Computed values

Zr3S in I-4 by DFT-r2SCAN → heat of formation -0.90 eV/atom
hexagonal WSi₂ in P6₂22, Au on the Si site, 1 in 18 by vdW-DF3-opt1 (remark: doubtful: it includes the strain energy of another functional's geometry) → substitution energy 1.21 eV
Y₂HoCs₃Se₆ in C2/m by DFT-PBEsol → cell volume per atom 31.2 Å^3/atom
SrSeO₃(100) surface in Pnma, 12.5 Å film by DFT-HSE06 → calculated energy gap 5.19 eV